| Crystal | Space group | Method | Hill-averaged shear modulus G_H [GPa] | Aggregate Young's modulus Y (VRH) [GPa] | Hill-averaged Poisson ratio | Polycrystalline longitudinal elastic wave velocity v_l [km/s] | Transverse wave speed c_T in a polycrystalline solid [km/s] | Debye temperature from elastic constants [K] |
|---|---|---|---|---|---|---|---|---|
| orthorhombic NbRuMo4 | Cmmm | SevenNet-0 (machine-learned potential) | 40.29 | 114.5 | 0.421 | 5.439 | 2.004 | 269.1 |